{"formula": "spinel Sc₂MgTe₄", "xc": "r2SCAN", "formation energy [eV per atom]": -1.33}
{"formula": "Pr5Si4", "sg": "P41212", "xc": "PBEsol", "formation energy [eV per atom]": -0.70}
{"formula": "O-form P₂O₅", "xc": "r²SCAN+rVV10", "formation energy [eV per atom]": -2.15, "expt.": "formation enthalpy -3096 kJ/mol for P4O10 (orthorhombic, 298 K)"}
{"formula": "InRhCa", "sg": "Pnma", "xc": "r2SCAN", "formation energy [eV per atom]": -0.61}
{"formula": "orthorhombic CuSrO₂", "xc": "r2SCAN", "formation energy [eV per atom]": -1.95}
{"formula": "AgCuHgSnS4", "sg": "I-4", "xc": "HSE06", "formation energy [eV per atom]": -0.37}
{"formula": "Ca2BiF", "sg": "P21/c", "xc": "r2SCAN", "formation energy [eV per atom]": -2.26}
{"formula": "In₄Te₂Se₃", "sg": "C2/m", "xc": "r²SCAN+rVV10", "formation energy [eV per atom]": -0.53}
{"formula": "Pd₂Rh₇La₃", "sg": "R3̄m", "xc": "r2SCAN", "formation energy [eV per atom]": -0.60}
{"formula": "Ta₂SrO₆", "sg": "Pbcn", "xc": "HSE06", "formation energy [eV per atom]": -3.09}
{"formula": "Ti₄C₃S", "sg": "P6₃/mmc", "xc": "r²SCAN+rVV10", "formation energy [eV per atom]": -1.23}
{"formula": "HfZrN", "sg": "Cmmm", "xc": "r2SCAN", "formation energy [eV per atom]": -1.36}
{"formula": "Sn₂Ti", "sg": "Fddd", "xc": "r2SCAN", "formation energy [eV per atom]": -0.18}
{"formula": "Pd₁₂ZrY₃", "sg": "P4/mmm", "xc": "r2SCAN", "formation energy [eV per atom]": -0.88}
{"formula": "ZrGe₂O₆", "sg": "P3̄1m", "xc": "r²SCAN+rVV10", "formation energy [eV per atom]": -2.51}
{"formula": "Ti5InAl4", "sg": "P4/mmm", "xc": "r2SCAN", "formation energy [eV per atom]": -0.40}